formula & symmetry & case & theory & result & lab value \\
\hline
Ta$_4$O$_5$S$_5$ & P$\bar{1}$, No. 2 & - & DFT-PBE & density of states within about 0.4 eV of the Fermi energy 0.177 states/eV per atom & - \\
Nb$_2$SiS & Imm2, No. 44 & - & DFT-PBEsol & heat of formation -0.83 eV per atom & - \\
ZrVCSi & R3m, No. 160 & - & AM05 & net magnetic moment μ 0.08 μ_B/atom & - \\
YHf$_2$Zr & Pmm2, No. 25 & +3.6% axial strain in the [001] direction & PET-MAD-S 1.6 (machine-learned potential) & E(ε) − E(0) 10.60 meV atom⁻¹; σ (uniaxial, tension positive) 3.617 GPa & - \\
ordered Si$_{0.5}$Sn$_{0.5}$ & Imm2, No. 44 & - & PET-OMAD-S (machine-learned potential) & V/N 28.3 Å3/atom & - \\
Sc$_2$Se$_2$Te & - & 2D sheet & rSCAN & calculated minimum direct band gap 1.406 eV & - \\
germanium carbide (GeC) & Fm$\bar{3}$m, No. 225 & lattice parameters set to SiC values & DFT-PBEsol & calculated band-gap energy 0.00 eV & - \\
Si$_6$CGe$_5$ & P3m1, No. 156 & under biaxial strain of +3% in the (0001) plane & DFT-PBEsol & density of states within about 0.4 eV of the Fermi energy 0.091 states/eV per atom; average in-plane normal stress (+ tensile, − compressive) 5.269 GPa & - \\
silicon dioxide (SiO$_2$) & Ima2, No. 46 & +1% axial strain in the [100] direction & optB88-vdW & calculated band-gap energy 6.24 eV & unstrained SiO2 (amorphous, fused silica): band gap 8.9 eV \\
Ba$_2$ZnOsO$_6$ & Fm$\bar{3}$m, No. 225 & 3 GPa & DFT-PBE & net magnetic moment μ 0.20 μ_B/atom & - \\
Zr$_6$NiTe$_2$ & P$\bar{6}$2m, No. 189 & - & DFT-PBE & heat of formation -0.59 eV per atom & - \\
In2PAs & P-4m2 & -2% biaxial strain in the (100) plane & PET-OMat-S (machine-learned potential) & E(ε) − E(0) 7.504 meV atom⁻¹; average in-plane normal stress (+ tensile, − compressive) -2.179 GPa & - \\